Computed values

1. a-HfO<sub>2</sub> slab with 6.7 surface OH per nm², trichloro(cyclopentadienyl)hafnium adsorbed on a full inhibitor layer of acetic acid (bound by AcOH + OH* → C2H3O2* + H2O; 6.7 per nm²), 1.19 nm² cell: r2SCAN+rVV10 (remark: not checked against measurements; one patch of a glass that a learned potential made) ΔE<sub>ads</sub> for the molecularly adsorbed state (negative = stable) -1.13 eV